DFT results

At the rev-vdW-DF2 level, *Al(CH3)Cl → *AlCl + *CH3 on the Al-terminated (100) facet of RuAl (remark: this method puts whole depositions too far uphill) shows a reaction energy (each species adsorbed separately) of 0.35 eV. At the r2SCAN+rVV10 level, the band of the N-H stretch of hydrogen-bonded NH3 bonded to Ga (the 2nd highest in wavenumber of 3 such; 3 modes per cell) on NH2/NH3-terminated GaN(0001) (3:1 ratio, all surface Ga atoms capped) (1.0 nm² cell) (remark: the slab has an unscreened polarization field; rough for a hydrogen-bonded group) shows an anharmonic wavenumber (Morse estimate) of 2918 cm-1. According to LAK on r2SCAN geometries, an O atom (bonded to 1 In and 4 Zn; 3.61 Å from the defect) at an O vacancy (charge 0; the missing O was bonded to 1 In and 3 Zn; nearest metals Zn at 1.8 Å, Zn at 1.8 Å, Zn at 1.8 Å, In at 2.2 Å and Zn at 3.1 Å) in amorphous ternary oxide containing indium and zinc in a mole ratio of 1 to 3 (remark: such values missed their lab check; a learned potential made the glass; includes a lasting rearrangement of the glass) has a quadrupole coupling C_Q of ¹⁷O of 2.37 MHz. At the DFT (PBEsol) level, rutile-structured TiO2 with 2 aluminum substituted for titanium and 1 missing oxygen atom per 8 formula units (lowest arrangement found, (101) film strained 50% of the way to the lattice of RuO2, space group P1, the ideal rutile cell's axes, single domain at 0 K and fixed strain) (remark: the same calculation in r2SCAN+rVV10 missed its lab check; r2SCAN+rVV10 missed a lab check of how strain shifts anatase's soft mode; undoped rutile TiO2 comes out much too soft) shows a polarization induced by 1 MV/cm (normal to the film, in the softer sense) of 5.97 μC/cm² and an energy density stored at 1 MV/cm (normal to the film, in the softer sense) of 2.98 J/cm³. According to r2SCAN meta-GGA, an In atom (bonded to 5 O; to 6 O without the defect; 2.54 Å from the defect) at an O vacancy holding one H (charge +1; as H on metal; the missing O was bonded to 4 In; nearest metals In at 2.1 Å, In at 2.3 Å, In at 2.3 Å, In at 2.5 Å and Ga at 3.5 Å) in non-crystalline In–Ga–Zn oxide with [In]:[Ga]:[Zn] = 3:1:2 (remark: not checked against measurements; a learned potential made the glass; without the cell's charged background, about 0.2 eV higher per unit of positive charge; with the core hole its sign may differ) has an initial-state In 1s binding-energy shift (relative to its element's mean in the defect-free film) of 0.38 eV and an initial-state In 1s binding-energy shift (relative to the same atom without the defect) of 0.37 eV. According to r2SCAN+rVV10, the Ta_i defect in cubic ordered In0.75Al0.25As [P-43m] (an ordered alloy) has a distance from the Ta atom to its nearest neighbour, As (charge +5) of 2.49 Å, a distance from the Ta atom to its nearest neighbour, As (charge +4) of 2.53 Å, a distance from the Ta atom to its nearest neighbour, As (charge +3) of 2.55 Å and a distance from the Ta atom to its nearest neighbour, Al (charge +1) of 2.79 Å. According to r2SCAN-D4/SMD//B3LYP-D4 with 12 explicit outer waters, complex formation in water (C5H7O2⁻ + [Co(H2O)6]³⁺ ⇌ [Co(C5H7O2)(H2O)4]²⁺ + 2 H2O) (ligand, in any protonation state: acetylacetonate) (remark: the same calculation in ωB97M-V/SMD missed its lab check; the method's mean absolute error on like measurements is 1.9 log units; a ligand is largely a radical, so the oxidation state is only formal) has a log10 of the binding constant at 25 °C of 7.7. At the rev-vdW-DF2 level, NH3 adsorbed on the Ru (10-11) facet shows a shortest bond from adsorbate N to surface Ru of 2.19 Å and a N-H bond length within the adsorbate of 1.02 Å.